{"compound": "Sr3SnS", "space_group": "Pnma", "method": "HSE06", "computed Eg [eV]": 1.15}
{"compound": "orthorhombic SrDyAuTe3", "space_group": "Pnma, #62", "method": "r²SCAN+rVV10", "remark": "4f moments left out", "magnetization M [μ_B/atom]": 0.00}
{"compound": "PtVO4", "space_group": "Cmmm", "method": "r²SCAN+U", "compression modulus [GPa]": 265}
{"compound": "orthorhombic RaAu2SnS4", "space_group": "I222, #23", "method": "r2SCAN", "D_calc [g/cm^3]": 6.51, "crystal binding energy relative to isolated atoms [eV per atom]": 3.80}
{"compound": "orthorhombic InAl2Sb3", "space_group": "Amm2, #38", "method": "r²SCAN+rVV10", "D_calc [g/cm^3]": 4.62, "formation energy with respect to competing phases [meV per atom]": 78, "crystal binding energy relative to isolated atoms [eV per atom]": 3.23}
{"compound": "tetragonal BePdSe2 (001)", "space_group": "P4_2/mmc, #131", "method": "r2SCAN", "E_surf [J m⁻²]": 0.71}
{"compound": "monoclinic LiZnGaGeP2S2", "space_group": "P2, #3", "method": "HSE06", "average volume per atom [Å³/atom]": 20.1}
{"compound": "orthorhombic La3AlTe6", "space_group": "Cmc2_1, #36", "system": "temperature: 300", "method": "Boltzmann equation in PET-MAD, on a structure that the potential relaxed and DFT didn't", "relative weight of the Wigner coherence term in κ_lat at 300 K (BTE with an ML interatomic potential) [%]": 7.29, "MLIP-BTE ratio of four-phonon to total scattering for heat-conducting modes at T = 300 K [%]": 5.7, "κ-weighted median phonon MFP (MLIP, BTE, 300 K) [nm]": 44.8, "300 K lattice thermal conductivity (LTC) along a from the Peierls–Boltzmann equation using a machine-learned potential [W/mK]": 1.49, "MLIP-BTE κl ∥ b at 300 K [W/mK]": 1.27, "lattice thermal conductivity along the c axis at 300 K (BTE, MLIP) [W/mK]": 1.65}